Simulation summary

crystal, space group, theory, Drude plasma energy ħΩ_p [eV], root-mean-square Fermi velocity [×10⁵ m/s], ρλ [×10⁻¹⁶ Ω m²], plasma frequency along the direction where it is lowest [eV], plasma frequency along the direction where it is highest [eV], product of resistivity and electron mean free path along the most favourable axis [×10⁻¹⁶ Ω m²]
Ni5Ir, C2/m, DFT-r2SCAN, 5.07, 3.18, 8.16, 4.71, 5.47, 7.05
TaRuPdPt, Pmmm, DFT-r2SCAN, 4.50, 4.19, 11.6, 3.85, 5.55, 6.99
CaAg5In2, Immm, DFT-r2SCAN, 5.97, 8.66, 12.9, 5.78, 6.32, 11.4
Ir2ZnB2, I4/mmm, DFT-r2SCAN, 2.93, 5.35, 36.7, 1.18, 3.50, 27.1
Hf2TiPd9, P4/mmm, DFT-r2SCAN, 2.21, 4.26, 56.0, 1.44, 2.50, 43.2
Ba6Ca5, Immm, DFT-r2SCAN, 1.31, 2.39, 74.2, 1.12, 1.55, 54.8
Ba2PdAu3In4, P-4m2, DFT-r2SCAN, 4.21, 5.74, 16.8, 3.45, 4.54, 14.1
WNi5Rh2, C2/m, DFT-r2SCAN, 2.20, 1.52, 17.9, 1.93, 2.58, 14.4
Y3CuS, Pnma, DFT-r2SCAN, 1.82, 2.67, 42.6, 0.97, 2.76, 19.0
Pd12P5, I4/m, DFT-r2SCAN, 3.21, 3.54, 18.2, 3.04, 3.53, 14.8
CaFeIrSi2, I-4m2, DFT-r2SCAN, 2.30, 2.96, 29.5, 1.80, 2.52, 24.9
CaAg4Ge2, Cmmm, DFT-r2SCAN, 5.86, 9.26, 13.7, 5.09, 6.94, 10.5
Zr6IrC4, Cmcm, DFT-r2SCAN, 2.28, 3.53, 36.9, 1.67, 3.07, 22.5
Zr2Ta4In3C3, C2/c, DFT-r2SCAN, 3.03, 4.52, 26.0, 2.17, 3.44, 20.8
Sc5Pd4Ge6, Immm, DFT-r2SCAN, 2.13, 3.40, 41.4, 1.67, 2.82, 26.5
La2CoCu3, Pmm2, DFT-r2SCAN, 2.91, 3.20, 20.5, 2.40, 3.48, 15.7
La8Cu2Zn, C2/m, DFT-r2SCAN, 2.76, 3.03, 20.9, 2.59, 2.92, 18.2
ordered Hf0.5Zr2.5Al, Pbam, DFT-r2SCAN, 3.41, 3.66, 16.0, 3.40, 3.43, 15.8
Tm2In, P63/mmc, DFT-r2SCAN, 3.21, 3.23, 17.4, 2.83, 3.86, 11.9
Zr6PdC4, Cmcm, DFT-r2SCAN, 2.66, 3.53, 26.9, 1.60, 3.48, 16.1
Ca2LaZn2Ge2, R-3m, r2SCAN+rVV10, 2.43, 3.51, 30.6, 1.94, 2.65, 27.1
Bi3SeS3, P21/m, r2SCAN+rVV10, 3.94, 8.03, 29.2, 0.82, 5.43, 17.2
LaMg4Ni, Pmma, DFT-r2SCAN, 3.32, 3.77, 18.3, 2.70, 3.82, 14.3
LaRhPdP2, P4/nmm, DFT-r2SCAN, 4.23, 5.75, 16.2, 2.75, 4.81, 12.5
BaCu4Si2, I4/mcm, DFT-r2SCAN, 4.64, 6.07, 15.1, 4.37, 5.13, 12.3
MgTi4Te8, R-3m, r2SCAN+rVV10, 1.62, 2.32, 51.5, 0.60, 1.94, 36.8
Y2CoIr3Si4, P-4m2, DFT-r2SCAN, 3.96, 4.32, 14.9, 2.27, 4.58, 11.5
La2FeCo3Si4, P-4m2, DFT-r2SCAN, 2.12, 2.25, 27.7, 2.03, 2.29, 25.8
ThRuAsN, P4/nmm, DFT-r2SCAN, 2.60, 4.30, 34.4, 0.63, 3.16, 23.8
FeRhIr4, Pmmm, DFT-r2SCAN, 5.89, 4.52, 7.09, 4.69, 7.43, 4.89
La3Co2Cu4, C2/m, DFT-r2SCAN, 2.16, 2.25, 26.4, 1.70, 2.55, 19.4
TiTa3Nb4, P4/mmm, DFT-r2SCAN, 7.15, 4.87, 5.06, 7.07, 7.30, 5.01